At the HSE12s level, Zn6Ag5CuSr6 [P-62m, No. 189] (remark: doubtful: it includes the strain energy of another functional's geometry) shows a formation energy referenced to the P-62m phases of SrAgZn and SrCuZn of -1.075 meV atom⁻¹.